Simulation summary

According to PBE, monoclinic SnMgSi₂O₇ (C2, no. 5) has a static εr of 9.9. At the r2SCAN level, monoclinic Zn₄S₃Se (Pm, no. 6) shows a static εr of 8.8. At the PBEsol level, orthorhombic gallium aluminum nitride Ga₂AlN₃ (Imm2, no. 44) (uniaxial ε_[010] = +2%, ε⊥ = 0) shows a static εr of 10.0. According to PBEsol, AgCl (Pm-3m) has a static εr of 26.6. In experiments on AgCl (Fm-3m), the static permittivity is 11.1. According to PBEsol, K2PdC2 (P-3m1) has a static εr of 11.0. At the r2SCAN level, rhombohedral yttrium gallium nitride YGaN₂ (R3̄m, no. 166) shows a static εr of 54.8. According to PBEsol, rhombohedral LaAlO3 (R-3c) (on the lattice of YAlO3) has a static εr of 20.7. Experiment gives unstrained LaAlO3 (R-3c) a static permittivity of 23.4 (single crystal, microwave). According to PBE+D3(BJ), monoclinic magnesium zinc chloride Mg₂ZnCl₆ (C2/m, no. 12) (under biaxial strain of +2% in the (001) plane, other dimensions fixed) has a static εr of 6.8. According to r²SCAN+D3(BJ)-ATM, trigonal H₂CdO₂ (P3̄m1, no. 164) (uniaxial [0001] strain of -0.5%) has a static εr of 7.5. According to LDA, tetragonal CaBaF₂Cl₂ (P4mm, no. 99) (uniaxial [001] strain of -0.8%) has a static εr of 10.9. At the PBEsol level, TaNbV2O10 (Pm) shows a static εr of 46.7. According to PBE+D3(BJ), tetragonal yttrium oxide iodide (YOI) (P4/nmm, no. 129) (cell parameters taken from BiOI) has a static εr of 15.9.